DFT results

According to PBEsol, the (0 0 1) surface plane of Ba3Ag2Sn2 [C2/m] (slab thickness = 7.8 Å) has a density of states within about 0.2 eV of the Fermi level of 0.908 states/eV per atom.
According to PBEsol, La4SnPbO10 [P2/m] has a hole mass (harmonic mean over directions) of 1.798 m_e, a shear modulus (Hill average) of 64.15 GPa, a Young's modulus (Hill average) of 168.7 GPa, a highest zone-centre vibration of the computed cell of 556.5 cm⁻¹, an energy of mixing from La2SnO5 and La2PbO5 in the Pbam structure of 1.722 meV/atom and a Poisson's ratio (Hill average) of 0.315.